According to hybrid DFT (HSE06), cubic zinc selenogallate (space group Fd-3m, #227) (-4.5% uniaxial strain along [110], other dimensions held) has a calculated VBM–CBM gap of 1.13 eV. In the lab, unstrained ZnGa2Se4 (phase not stated) shows a band gap of 2.2 eV (298 K, approximate; structure uncertain).
At the rMS-RPBEl level, tetragonal Pt4Se (space group P-421c, #114) (remark: doubtful: it includes the strain energy of another functional's geometry) shows a ΔH_f of 0.20 eV/atom.
At the optPBE-vdW level, trigonal HfMo2V8W (space group P3m1, #156) (at 5 GPa) shows a DOS near E_F (about ±0.4 eV) of 0.816 states/eV per atom.
At the CHGNet 0.3.0 (machine-learned potential) level, monoclinic Ca3HfO8Sr3 (space group C2/m, #12) (+2% uniaxial strain along [001], other dimensions held) shows a ΔE vs. the undeformed cell of 2.702 meV/atom and a uniaxial stress (tension positive) of 2.626 GPa.